1. B5N3PAs (space group Imm2), +1.5% shear strain between [001] and [100]: HSE06 average nearest-neighbor distance ⟨dNN⟩ 1.712 Å, smallest first-neighbour distance of phosphorus 1.844 Å, maximum first-shell P–neighbour separation r_max 1.887 Å
2. Zr3B4 (space group Immm, no. 71), using the Ti3B4 cell parameters: r2SCAN average nearest-neighbor distance ⟨dNN⟩ 2.008 Å, mean first-shell distance at the Zr site 2.389 Å
3. Cu3Ni (space group Fm-3m, no. 225), using the Cu3Al cell parameters: r2SCAN average nearest-neighbor distance ⟨dNN⟩ 2.505 Å, avg. NN distance at the Ni site (8 neighbors) 2.505 Å
4. CrFe4Co (space group F-43m, no. 216), using the CrFe4Pd cell parameters: r2SCAN average nearest-neighbor distance ⟨dNN⟩ 2.551 Å, avg. NN distance at the Co site (16 neighbors) 2.870 Å
5. TiNbRh4Al2 (space group Pmm2, no. 25), using the TiNbCo4Al2 cell parameters: r2SCAN average nearest-neighbor distance ⟨dNN⟩ 2.491 Å, avg. NN distance at the Rh site (12 neighbors) 2.619 Å
6. In2N (space group R-3m, no. 166), using the Sc2N cell parameters: r2SCAN+D3(BJ) average nearest-neighbor distance ⟨dNN⟩ 2.320 Å, avg. NN distance at the In site (3 neighbors) 2.320 Å
7. Ca2LaC2 (space group R-3m, no. 166), using the Ca2LaN2 cell parameters: r2SCAN+D3(BJ) average nearest-neighbor distance ⟨dNN⟩ 2.518 Å, avg. NN distance at the C site (6 neighbors) 2.575 Å
8. SrNiP (space group P-6m2, no. 187), using the SrPtP cell parameters: r2SCAN average nearest-neighbor distance ⟨dNN⟩ 2.670 Å, avg. NN distance at the Ni site (3 neighbors) 2.365 Å